Computed values

With transition-state theory on RPBE//r²SCAN+rVV10, we obtain for the reaction H* + H* → H2(g) (recombinative desorption) at the two atoms of one dimer (Si-H and Ge-H) on Si(001)-(2×1):Cl surface, apart from the reacting sites (2.36 nm² cell) (remark: r2SCAN+rVV10 missed its lab check on barriers; a higher saddle may lie on the way; other bonds change too; the surface rearranged as it relaxed) a log10 of the rate coefficient for crossing the barrier, in s⁻¹, at 400 °C of -1.4, a log10 of the rate coefficient for crossing the barrier, in s⁻¹, at 600 °C of 2.0, a log10 of the rate coefficient for crossing the barrier, in s⁻¹, at 800 °C of 4.2 and a log10 of the rate coefficient for crossing the barrier, in s⁻¹, at 1000 °C of 5.7.
With r²SCAN on rescaled PBEsol geometries, we obtain for a freestanding (111) thin film (t = 0.68 nm) of Pt (space group Fm-3m, cubic) (3 atomic layers) (remark: this method missed its lab check on elements' work functions) a Φ of 5.88 eV.
Calculations on a Ga atom (with a share of the trapped electrons; neighbours O at 1.94 and 1.94 Å; H at 1.76 Å; nearest metal In at 2.77 Å; 1.76 Å from the defect) at an O vacancy holding one H (charge -1; as H on metal; the missing O was bonded to 3 In and 1 Ga; nearest metals In at 2.1 Å, Ga at 2.2 Å, In at 2.5 Å, In at 2.7 Å and In at 3.7 Å) in a-InGaO (In:Ga = 3:1) with r2SCAN (remark: a learned potential made the glass; it may ionize in a larger cell; metals trap two of the electrons, and in HSE06 such forms are almost never as stable as charge +1) yield an additional s electron count in the atom's sphere compared with its defect-free value of 0.17.
With rev-vdW-DF2 with HSE06 band edges, we obtain for interstitial Zn in wurtzite AlN (space group P63mc) (with the pure elements as reservoirs) (remark: a lower state may be missing; not checked against measurements) an E_form (E_F at midgap) of 6.36 eV and an energetically most favorable charge state, Fermi level halfway between VBM and CBM of 2 e.
Calculations on an O atom (bonded to 1 In and 2 Ga; 2.65 Å from the defect) at an O vacancy (charge +2; the missing O was bonded to 2 In and 2 Ga; nearest metals Ga at 2.0 Å, Ga at 2.3 Å, In at 2.5 Å, In at 2.5 Å and Ga at 3.0 Å) in a-InGaZnO4 model prepared by cooling at 3 K/ps with LAK on r²SCAN geometries (remark: such values missed their lab check; a learned potential made the glass) yield a NQCC C_Q for ¹⁷O of 5.86 MHz.
With HSE06 ΔSCF on r²SCAN geometries, we obtain for C on O's site next to Si on Hf's site in monoclinic HfO2 (space group P21/c) (charge -2, on the O site with 4 Hf at 2.14 to 2.25 Å, atom: Si with 3 O at 1.67 to 1.80 Å and 1 C at 1.84 Å, part of the defect) (remark: such values missed their lab check; the frozen core may make Si's shifts 10 to 20% too large) a Si 2p binding energy minus that of silicon substituting for hafnium in charge state 0 of -1.74 eV.
Calculations on Al on Si's site next to N on Si's site in diamond cubic Si (space group Fd-3m) (charge -1, spin 1/2, about Cs symmetry, nucleus: Si with 4 Si at 2.33 to 2.35 Å, 2.33 Å from the atom with the most spin) with HSE06 (remark: the isotropic part lacks core polarization) yield an eigenvalue of A(²⁹Si) closest to zero of 8.50 MHz, a median-magnitude eigenvalue of A(²⁹Si) of 10.7 MHz and a largest-magnitude principal value of the ²⁹Si hyperfine tensor of 12.2 MHz.
With rev-vdW-DF2, we obtain for the surface reaction MoF(ads) → Mo(ads) + F(ads) on Mo(110) (remark: this method puts whole depositions too far uphill) a surface reaction energy ΔE, each adsorbate in its own cell of 0.16 eV.
With DD-PBE0 on HSE06 geometries, we obtain for a copper substitutional on zinc (Cu_{Zn}) in wurtzite OZn (charge 0, spin 1/2, about Cs symmetry, nucleus: Zn with 4 O at 1.97 Å, 3.23 Å from the atom with the most spin) (remark: its structure isn't quite that of the measured centre) an eQV_zz/h (⁶⁷Zn) of 1.18 MHz and a site spin magnetisation (Voronoi-cell integration) of 0.002 electrons.
With HSE06-D3(BJ)//r²SCAN+rVV10, we obtain for the reaction Ga* + CH3SH(g) → Ga(SCH3)* + H* (on O) at a top Ga atom (originally bonded to 3 O) on clean (010) facet of β-Ga2O3 (1.37 nm² cell) (remark: not checked against measurements; the surface is metastable, as it has a lower form) a reaction energy of the ligand uptake step of -3.41 eV.
With ωB97M(2) with measured sublimation enthalpies and rev-vdW-DF2's formation energy of the solid, we obtain for the reaction 3 Ir(acac)3(g) + 5 SiH4(g) → Ir3Si5(s) + 9/2 CH3CHCH2(g) + 9 CH2CO(g) + 9/2 C2H4(g) + 9/2 CO2(g) + 10 H2(g) (acac: acetylacetonate) (remark: the same calculation in ωB97M-V missed its lab check) an enthalpy of reaction at 298 K of 9.69 eV.
Calculations on gaseous Ir(PF3) (name: (trifluorophosphine)iridium) with CCSD(T)//ωB97X-D3(BJ) (remark: not checked against measurements; includes a large, rough spin-orbit shift) yield a vertical electron affinity (VEA) of 1.27 eV.
Calculations on layered hexagonal AlN alloyed with B (25% of the cation sublattice), flat layers imposed (stress-free, one quasi-random Al36B12N48 cell) with PBEsol (remark: the same calculation in HSE06 missed its lab check) yield a theoretical VBM–CBM gap (counting any defect levels) of 3.07 eV.
With LAK on r²SCAN geometries, we obtain for an O atom (bonded to 3 In and 1 Zn; 3.22 Å from the defect) at an O vacancy (charge 0; the missing O was bonded to 1 In and 2 Zn; nearest metals In at 1.2 Å, Zn at 2.3 Å, Zn at 2.4 Å, In at 3.0 Å and Zn at 3.1 Å) in a-InGaZnO (In:Ga:Zn = 2:1:3) (remark: such values missed their lab check; a learned potential made the glass; includes a lasting rearrangement of the glass) a NQCC C_Q for ¹⁷O of 2.57 MHz.
Calculations on an In atom (bonded to 5 O; to 6 O without the defect; 2.24 Å from the defect) at an O vacancy holding one H (charge -1; as H on metal; the missing O was bonded to 3 In; nearest metals Ga at 1.6 Å, In at 2.1 Å, In at 2.1 Å, In at 2.2 Å and In at 3.9 Å) in amorphous In-Ga-Zn oxide (In:Ga:Zn = 10:1:1) with HSE06 on r²SCAN geometries (remark: such values missed their lab check, which had only other elements; a learned potential made the glass; it may ionize in a larger cell; metals trap two of the electrons, and in HSE06 such forms are almost never as stable as charge +1) yield a ¹¹⁵In quadrupole coupling C_Q (eQV_zz/h) of -269 MHz.
Calculations on an O atom (bonded to 1 Ti at 1.98 Å and 2 Hf at 2.05 to 2.20 Å; 2.0 Å into the monoclinic HfO2(010) from the electrode's outer plane) in a stack of TiN(001)/monoclinic HfO2(010)/TiN(001) capacitor with excess oxygen (3.7 atoms/nm²) with LAK ΔSCF on r²SCAN geometries (remark: atoms' shifts narrowly missed their lab check; one small model of the interface; the shift's zero is unsure by a few tenths of an eV) yield an O 1s BE shift (reference: mean peak position in monoclinic HfO2(010), 3–5.5 Å from the metal) of -0.45 eV.